We ran PBEsol+U on a neutral native O interstitial in YCuO3 (Pnma, no. 62) (cell size N_atoms = 40) and found that its net spin magnetisation per cell is 0.000 μ_B and its maximum spin magnetic moment on a single atom is 0.174 μ_B.
We ran HISS on neutral N in an interstitial position in NpSbSe (P4/nmm, no. 129) (cell size N_atoms = 24) and found that its net spin magnetisation per cell is 29.9 μ_B and its maximum spin magnetic moment on a single atom is 3.721 μ_B.
We ran r2SCAN on substitutional Mn on the Zn site (site 1 of 2) in Cd3ZnS4 (P3m1, no. 156) (site fraction 1/6) and found that its net spin magnetisation per cell is 5 μ_B and its maximum spin magnetic moment on a single atom is 4.412 μ_B.
When substitutional Se on the I site (site 4 of 4) in caesium tetraiodoferrate(III) (P21/c, no. 14) (site fraction 1/16) is calculated with r2SCAN (remark: not the ground state), the net spin magnetisation per cell is 19 μ_B and the maximum spin magnetic moment on a single atom is 3.775 μ_B.
We ran PBEsol on substitutional Ba on the K site in Rb3KCu2P2 (Pm, no. 6) (site fraction 1/6) (remark: doubtful) and found that its net spin magnetisation per cell is 0.199 μ_B and its maximum spin magnetic moment on a single atom is 0.015 μ_B.
When a neutral Br vacancy in Tl2MnCl2Br4 (I4/mmm, no. 139) (cell size N_atoms = 36) is calculated with r²SCAN+rVV10, the net spin magnetisation per cell is 13 μ_B and the maximum spin magnetic moment on a single atom is 3.682 μ_B.
We ran LDA on a neutral P vacancy (next to 3 Al and 1 In) in In4Al3P2As5 (P1, no. 1) (cell size N_atoms = 28) (remark: doubtful) and found that its net spin magnetisation per cell is 0.000 μ_B and its maximum spin magnetic moment on a single atom is 0.000 μ_B.
We ran r2SCAN on substitutional P on the Te site (site 1 of 2) in Cd5Se3Te2 (Cm, no. 8) (site fraction 1/6) (remark: doubtful) and found that its net spin magnetisation per cell is 0.426 μ_B and its maximum spin magnetic moment on a single atom is 0.068 μ_B.
When substitutional Te on the Al site in B3 aluminum monophosphide (doped with 3.7% tellurium) is calculated with r2SCAN (remark: doubtful), the net spin magnetisation per cell is 0.250 μ_B and the maximum spin magnetic moment on a single atom is 0.047 μ_B.
When V substituting for Ge (6-fold site) in CaGe2O5 (Pbam) (1 in 8) is calculated with MGGAC, the net spin magnetisation per cell is 1.008 μ_B and the maximum spin magnetic moment on a single atom is 1.004 μ_B.
We ran PBEsol on substitutional Ag on the Ga site (site 1 of 3) in Ga7Te10 (R32, no. 155) (site fraction 1/14) (remark: doubtful) and found that its net spin magnetisation per cell is 0.153 μ_B and its maximum spin magnetic moment on a single atom is 0.014 μ_B.
When substitutional Ta on the In site in chalcopyrite copper indium selenide (I-42d, no. 122) (site fraction 1/8) is calculated with PBEsol (remark: doubtful: the moment doesn't fit the electron count, so bands are partly filled on this k-mesh), the net spin magnetisation per cell is 1.778 μ_B and the maximum spin magnetic moment on a single atom is 0.837 μ_B.
When Y substituting for Ca in CaCu3O4 (Cmmm) (1 in 4) is calculated with r2SCAN (remark: doubtful: the moment doesn't fit the electron count, so bands are partly filled on this k-mesh), the net spin magnetisation per cell is 3.868 μ_B and the maximum spin magnetic moment on a single atom is 0.536 μ_B.
We ran r2SCAN on a neutral Sb vacancy (site 1 of 4) in InGa3Sb4 (Pm, no. 6) (cell size N_atoms = 32) (remark: doubtful: the moment doesn't fit the electron count, so bands are partly filled on this k-mesh) and found that its net spin magnetisation per cell is 0.750 μ_B and its maximum spin magnetic moment on a single atom is 0.150 μ_B.
We ran PBEsol on substitutional Mo on the vanadium site (5-fold site) in barium divanadate (P-1, no. 2) (site fraction 1/8) (remark: doubtful: the cell isn't fully relaxed) and found that its net spin magnetisation per cell is 1 μ_B and its maximum spin magnetic moment on a single atom is 0.312 μ_B.
We ran PBEsol on substitutional I on the Se site (next to 2 Mn) in CsGdMnSe3 (Cmcm, no. 63) (site fraction 1/18) (remark: not the ground state) and found that its net spin magnetisation per cell is 71 μ_B and its maximum spin magnetic moment on a single atom is 6.997 μ_B.
When substitutional Ga on the Cd site in Cs3CdCl5 (I4/mcm, no. 140) (site fraction 1/4) is calculated with r²SCAN+D3(BJ)-ATM, the net spin magnetisation per cell is 1 μ_B and the maximum spin magnetic moment on a single atom is 0.330 μ_B.
When substitutional Mo on the Zr site in zirconium oxide (P42/nmc, no. 137) (site fraction 1/8) is calculated with PBEsol, the net spin magnetisation per cell is 2 μ_B and the maximum spin magnetic moment on a single atom is 1.604 μ_B.
We ran N12 on a neutral Te-on-Ga antisite (site 6 of 8) in Ga8TeSe5S2 (P1) (32-atom cell) and found that its net spin magnetisation per cell is 0.993 μ_B and its maximum spin magnetic moment on a single atom is 0.283 μ_B.
We ran r²SCAN+rVV10 on neutral H in an interstitial position in CsNaPbF6 (P312, no. 149) (cell size N_atoms = 27) and found that its net spin magnetisation per cell is 1 μ_B and its maximum spin magnetic moment on a single atom is 0.172 μ_B.
We ran r2SCAN on O substituting for F in MgTl2MnF6 (Fm-3m) (1 in 18) and found that its net spin magnetisation per cell is 14 μ_B and its maximum spin magnetic moment on a single atom is 4.441 μ_B.
When substitutional Cl on the O site in rhombohedral bismuth iron oxide (site fraction 1/18) is calculated with PBEsol (remark: doubtful), the net spin magnetisation per cell is 0.349 μ_B and the maximum spin magnetic moment on a single atom is 3.515 μ_B.
When substitutional In on the Zn site in FeZnO3 (R-3, no. 148) (site fraction 1/8) is calculated with HSE06, the net spin magnetisation per cell is 27 μ_B and the maximum spin magnetic moment on a single atom is 4.195 μ_B.
When a neutral Sr interstitial in SrTa2O6 (P4/mmm) (36-atom cell) is calculated with HLE16 (remark: doubtful), the net spin magnetisation per cell is 0.355 μ_B and the maximum spin magnetic moment on a single atom is 0.048 μ_B.
When substitutional Hf on the Ta site (site 1 of 2) in Bi4Ta2O11 (P-1, no. 2) (site fraction 1/4) is calculated with r2SCAN, the net spin magnetisation per cell is 1 μ_B and the maximum spin magnetic moment on a single atom is 0.177 μ_B.
We ran PBEsol on a neutral N vacancy (site 3 of 8) in In2GaAl5N8 (Cm, no. 8) (cell size N_atoms = 32) (remark: doubtful: the moment doesn't fit the electron count, so bands are partly filled on this k-mesh) and found that its net spin magnetisation per cell is 0.765 μ_B and its maximum spin magnetic moment on a single atom is 0.029 μ_B.
We ran r²SCAN+rVV10 on substitutional Cu on the Mo site in La2MoO6 (I41/acd, no. 142) (site fraction 1/4) and found that its net spin magnetisation per cell is 5 μ_B and its maximum spin magnetic moment on a single atom is 1.051 μ_B.
When substitutional Ga on the Ge site in magnesium orthogermanate (Imma, no. 74) (site fraction 1/4) is calculated with r²SCAN+SOC (remark: doubtful), the net spin magnetisation per cell is 0.353 μ_B, the maximum spin magnetic moment on a single atom is 0.153 μ_B and the largest absolute orbital contribution to an atom's magnetic moment is 0.000 μ_B.
We ran optB86b-vdW on substitutional Hg on the Al site (site 2 of 4) in kyanite (Al2SiO5) (P-1, no. 2) (site fraction 1/8) and found that its net spin magnetisation per cell is 0.999 μ_B and its maximum spin magnetic moment on a single atom is 0.243 μ_B.
When substitutional vanadium on the Pt site in 1T-platinum disulphide (doped with 11.1% vanadium) is calculated with rVV10 (remark: doubtful: the moment doesn't fit the electron count, so bands are partly filled on this k-mesh), the net spin magnetisation per cell is 1.168 μ_B and the maximum spin magnetic moment on a single atom is 1.327 μ_B.
We ran PBEsol on neutral H in an interstitial position in Ga4Al4P7As (P1, no. 1) (cell size N_atoms = 32) (remark: doubtful) and found that its net spin magnetisation per cell is 0.170 μ_B and its maximum spin magnetic moment on a single atom is 0.007 μ_B.
We ran r2SCAN on O substituting for F in RuAgF6 (P-31c) (2.78% O) and found that its net spin magnetisation per cell is 17 μ_B and its maximum spin magnetic moment on a single atom is 1.801 μ_B.